Computed values

Compound; Symmetry; Case; Functional; Remark; Core-level Te 3d binding-energy shift (relative to the perfect crystal) [eV]
zinc-blende CdTe; F-43m; Hf on Cd's site, charge +2, atom: Te with 1 Hf at 2.75 Å and 3 Cd at 2.98 to 2.99 Å, 2.8 Å from the defect; HSE06 ΔSCF on r²SCAN geometries; such values missed their lab check, which had only other elements; 0.86